Calculations on PbTiO3/LaGaO3 on PbTiO3(001) with a dielectric-dependent hybrid+SOC (remark: this method failed a lab check: barrier for electrons) yield a conduction band offset ΔEc (positive if lower in PbTiO3) of 2.021 eV.

With HSE06+SOC, we obtain for the InxAl1−xAs (x = 0.9375)/In0.625Ga0.375As0.4375Sb0.5625 interface on InAs(001) a conduction band offset ΔEc (positive if lower in In0.9375Al0.0625As) of 0.297 eV, a valence band offset ΔEv (positive if lower in In0.625Ga0.375As0.4375Sb0.5625) of -0.496 eV, a computed band gap Eg of In0.9375Al0.0625As of 0.394 eV and a computed band gap Eg of In0.625Ga0.375As0.4375Sb0.5625 of 0.195 eV.